Simulation summary

compound  symmetry  functional  volume-normalised absorption cross-section of a small spherical particle in water over 400–700 nm [μm²/μm³]  volume-normalised absorption cross-section of a small spherical particle in water over 700–1350 nm [μm²/μm³]
La2Cu4Ge3Si  P-4m2  r2SCAN  15  7.6
Pd3ZnIn3  R-3m  r2SCAN  31  2.4